Calculated properties

[rev-vdW-DF2] Ir(acac)(CO)2 adsorbed on Ir(111) precovered with 3.7 NH per nm², 1.61 nm² cell, acac: acetylacetonate (remark: this method missed its lab check on clean surfaces; the layer rearranges into a higher form than its reference, and a lower one may exist; the search may have missed a lower arrangement of the layer): adsorption energy E_ads (negative = bound) = -2.51 eV, weakening of adsorption relative to the clean surface (positive if weaker) = 0.47 eV
[r2SCAN + SOC] Al9 Ba1 Ni2 [#191], relaxed using the r2SCAN functional: product of bulk resistivity and electron mean free path for current along a, with constant mean free path = 20.2 ×10⁻¹⁶ Ω m², ρλ along the c axis at constant λ = 16.2 ×10⁻¹⁶ Ω m², resistivity times electron mean free path (same λ for all states, from the directional mean of the conductivity) = 18.7 ×10⁻¹⁶ Ω m²
[scalar-relativistic LDA] two-atom system of uncharged Li and In in free space, lowest state found, referenced to the free atoms (remark: not checked against measurements): interatomic potential at 0.8 Å = 77.35 eV, interatomic potential at 0.9 Å = 49.04 eV, interatomic potential at 1 Å = 31.70 eV, interatomic potential at 1.1 Å = 20.96 eV, interatomic potential at 1.2 Å = 14.13 eV, interatomic potential at 1.3 Å = 9.657 eV
[scalar-relativistic PBE0] two-atom system of uncharged As and Au in free space, lowest state found, referenced to the free atoms (remark: not checked against measurements): interatomic potential at 0.35 Å = 8953.0 eV, interatomic potential at 0.4 Å = 6151.4 eV, interatomic potential at 0.45 Å = 4344.6 eV, interatomic potential at 0.5 Å = 3102.9 eV, interatomic potential at 0.6 Å = 1628.3 eV, interatomic potential at 0.7 Å = 918.2 eV
[r2SCAN+rVV10] a shorted capacitor of wurtzite AlN (0001) between Si-ended CoSi2(001) electrodes, 8 cation planes thick, fluorite-type CoSi2 strained to fit the film, abrupt single-domain model (remark: this method missed its lab check; an electrode reconstructed; includes any change in the interface's bonding): ferroelectric modulation of the electron barrier height (polarisation away from minus towards the electrode) = -1.18 eV, n-type SBH difference between polarization states (away from minus toward the electrode, scaled to large film thickness) = -1.13 eV, effective screening length λ = -0.037 Å
[transition-state theory on r2SCAN+rVV10] bare W(110) surface, reaction ZrCl4 → ZrCl3* + Cl* at a full inhibitor layer of aniline (bound by aniline → C6H6N* + ½ H2; 2.0 per nm²), less one molecule per cell,, at a gas pressure of 10 Pa, in a 1.48 nm² simulation cell (remark: not checked against measurements; the product can fall back, so it assumes a further step that takes 1 s; with estimated vibrations): log10 of the site-normalized net reaction rate in s⁻¹ at 150 °C, with competing channels neglected = -2.6, log10 of the site-normalized net reaction rate in s⁻¹ at 250 °C, with competing channels neglected = -2.1, log10 of the site-normalized net reaction rate in s⁻¹ at 350 °C, with competing channels neglected = -1.8
[LDA on r2SCAN+rVV10 geometries] substrate-free Hf₀.₅Zr₀.₅O₂ film with a thickness of 5 cation layers, cut parallel to the (111) plane of the polar Pca21 crystal, polar axis c, Hf and Zr in alternate planes, at -3% biaxial strain, with 1 × (OH⁻ added on the positive face and H⁺ added on the negative face) per 43 Å² cell (remark: not checked against measurements; rough, as the bare film leaves this phase): ΔE per surface charge pair added by H₂O uptake, vs. the bare slab (negative if favorable) = -2.097 eV
[transition-state theory on ωB97M-V//r2SCAN+rVV10] amorphous SiO2 with 4.1 OH per nm², carrying the product of O-H* + Ru(dmpd)2 → O-Ru(dmpd)* + Hdmpd, H2 adsorbed, at a gas pressure of 10 Pa, in a 1.45 nm² simulation cell (remark: not checked against measurements; one patch of a glass that a learned potential made; the precursor's own reaction is doubtful; the slab has a lower form): log10(equilibrium coverage) of the molecularly adsorbed species at 250 °C, as a fraction of sites and with reactions neglected = -5.4
[RPBE//rev-vdW-DF2] SiHN(CH₃)₂* → SiN(CH₃)₂* + H* step on the Si-terminated RhSi(011) slab (MnP prototype, axes b < a < c) (remark: not checked against measurements): reaction energy for separately adsorbed reactants and products = 0.40 eV
[RPBE] Si substituting for Cu at the metastable form of the Σ5 (310)[001] symmetric tilt grain boundary in θ-CuAl2, one solute atom per 0.91 nm² (remark: not checked against measurements): E_seg,min (from a substitutional site in bulk CuAl₂, negative if bound) = -0.10 eV
[B3LYP-D4/C-PCM with no outer waters] TaOCl(OH)₄²⁻ ion in water solution, distorted coordination octahedron, total spin 0: highest vibrational wavenumber in the harmonic approximation = 3810 cm⁻¹
[LAK on r2SCAN geometries] indium zinc oxide (amorphous, 2 In per 1 Zn), In atom (bonded to 5 O; 3.60 Å from the defect) at an O vacancy (charge 0; the missing O was bonded to 3 In; nearest metals In at 1.6 Å, In at 2.0 Å, In at 2.3 Å, In at 3.6 Å and In at 3.6 Å) (remark: such values missed their lab check, which had only other elements; a learned potential made the glass; it may ionize in a larger cell; the sign means little, as η is near 1): C_Q(¹¹⁵In) = 175 MHz